Compound, Case, Functional, Remark, Thermochemical threshold energy at 0 K [eV]
gas-phase ion-pair formation e⁻ + Al(OMe)2 → Al(OMe)⁺ + OCH3⁻ + e⁻, -, PBE0-D3(BJ)//ωB97X-D3(BJ), not checked against measurements, 9.93
the gas-phase dissociative ionization e⁻ + iBu → Me2C=CH2 + H⁺ + 2 e⁻, parent molecule: isobutyl radical, B2GP-PLYP-D3(BJ)//ωB97X-D3(BJ), not checked against measurements, 14.81
gas-phase dissociative ionization e⁻ + TaF4(OiPr) → TaF3(OiPr) + F⁺ + 2 e⁻, -, ωB97M-V//ωB97X-D3(BJ), not checked against measurements, 23.48
the gas-phase ion-pair formation e⁻ + ZnMe2(OMe2) → ZnMe(OMe2)⁺ + CH3⁻ + e⁻, -, B2GP-PLYP-D3(BJ)//ωB97X-D3(BJ), not checked against measurements, 8.29
gas-phase dissociative ionization e⁻ + B(SiMe3)Cl2 → B(SiMe3)Cl + Cl⁺ + 2 e⁻, -, ωB97M-V//ωB97X-D3(BJ), not checked against measurements, 18.16
dissociative attachment process e + SrH2 → H⁻ + SrH in the gas phase, -, CCSD(T)//ωB97X-D3(BJ), not checked against measurements, 1.66
gas-phase dissociative ionization e⁻ + Ru(NMe2)3 → Ru(NMe2)2 + NMe2⁺ + 2 e⁻, -, B2GP-PLYP-D3(BJ)//ωB97X-D3(BJ), "not checked against measurements; a ground state's spin is unsure; the ion is taken intact, though it has a lower isomer", 11.99
dissociative electron capture by Nb(SH) in the gas phase to form Nb⁻ and SH, -, r2SCAN-D4//ωB97X-D3(BJ), not checked against measurements; an atom's spin-orbit lowering may be too small, 3.08
gas-phase ion-pair formation e⁻ + GaCl2(OSiMe3) → GaCl(OSiMe3)⁺ (rearranged) + Cl⁻ + e⁻, -, ωB97M-V//ωB97X-D3(BJ), not checked against measurements, 6.62
gas-phase dissociative ionization e⁻ + AcOMe → OAc⁺ (rearranged) + CH3 + 2 e⁻, parent molecule: methyl acetate, PBE0-D3(BJ)//ωB97X-D3(BJ), -, 11.41
reaction WH2Cl2(g) + e⁻ → WH2Cl⁺(g) + Cl(g) + 2e⁻, -, r2SCAN-D4//ωB97X-D3(BJ), not checked against measurements, 12.98
gas-phase dissociative electron attachment e⁻ + Mg(iPr)Cl → MgCl + iPr⁻, -, r2SCAN-D4//ωB97X-D3(BJ), not checked against measurements, 2.26